First-principles data

- AuHO [#39], -2.4% biaxial strain in (100), no Poisson relaxation: r2SCAN+D3(BJ) directional harmonic mean hole mass ⟨1/mh*⟩⁻¹ 0.417 m₀, E(ε) − E(0) 5.231 meV per atom, mean in-plane stress σ∥ (positive = tensile) -2.512 GPa
- GeMg2N4Si [#7], -2% uniaxial deformation along [100]: rSCAN directional harmonic mean hole mass ⟨1/mh*⟩⁻¹ 1.504 m₀
- AsF6KRb2 [#225], same cell size and shape as Rb2KInF6: DFT-PBEsol directional harmonic mean hole mass ⟨1/mh*⟩⁻¹ 1.976 m₀
- orthorhombic Sb2Se3 [#62]: PBE+D3(BJ) directional harmonic mean hole mass ⟨1/mh*⟩⁻¹ 0.418 m₀
- AuF4Na [#140], biaxial ε∥ = +2%, (110) plane: PBE+D3(BJ) (remark: doubtful) directional harmonic mean hole mass ⟨1/mh*⟩⁻¹ 2.618 m₀
- BLiSe4Si [#82]: DFT-PBEsol directional harmonic mean hole mass ⟨1/mh*⟩⁻¹ 0.541 m₀, VRH shear modulus G 19.05 GPa, Young's modulus E in the Hill approximation 49.04 GPa, elastic tensor component C11 65.15 GPa, elastic tensor component C12 13.54 GPa
- AlBi2FeO6 [#146], +1% uniaxial deformation along [0001]: DFT-PBE (remark: doubtful) directional harmonic mean hole mass ⟨1/mh*⟩⁻¹ 5.242 m₀
- CdO6Sn2Zn [#146], +1.5% shear, axes [11-20] and [0001]: DFT-PBE (remark: doubtful) directional harmonic mean hole mass ⟨1/mh*⟩⁻¹ 2.411 m₀
- Ge3N8Si2Sn [#6]: DFT-PBE (remark: doubtful) directional harmonic mean hole mass ⟨1/mh*⟩⁻¹ 1.855 m₀
- Al3PAsSb [P3m1], at 6 GPa: DFT-PBE (remark: doubtful: the gap is so narrow that the bands may be inverted) directional harmonic mean hole mass ⟨1/mh*⟩⁻¹ 0.260 m₀
- K3Nb2O9Ta [#8]: DFT-PBEsol (remark: doubtful) directional harmonic mean hole mass ⟨1/mh*⟩⁻¹ 1.533 m₀
- C8GeSi7 [#156], -2.25% uniaxial deformation along [0001]: DFT-PBE directional harmonic mean hole mass ⟨1/mh*⟩⁻¹ 0.760 m₀, E(ε) − E(0) 9.001 meV per atom, σ (uniaxial, tension positive) -11.99 GPa
- IrNa4O6Ru [#5]: DFT-PBE (remark: doubtful: the gap is so narrow that the bands may be inverted) directional harmonic mean hole mass ⟨1/mh*⟩⁻¹ 2.097 m₀
- Cl6CsGe2Rb [#6], -0.8% uniaxial deformation along [100]: revPBE+D3(BJ) (remark: doubtful) directional harmonic mean hole mass ⟨1/mh*⟩⁻¹ 2.086 m₀
- CeO3Sr [#156], biaxial ε∥ = -3%, (0001) plane: DFT-r2SCAN (remark: doubtful) directional harmonic mean hole mass ⟨1/mh*⟩⁻¹ 3.521 m₀
- B1 BrK: PBE+SOC directional harmonic mean hole mass ⟨1/mh*⟩⁻¹ 1.302 m₀